Crystal  Space group  Theory  Result
Y3O3TeCl  P4/nmm  DFT-HSE06  calculated lowest direct bandgap 2.98 eV; calculated E_gap with SO coupling 1.67 eV
NiPtGeO5  Cc  r²SCAN+U  calculated lowest direct bandgap 1.61 eV
Cu3(PO4)2  P-1  DFT-HSE06  calculated lowest direct bandgap 3.81 eV
Sr2PtI2  P-3m1  DFT-HSE06  calculated lowest direct bandgap 2.47 eV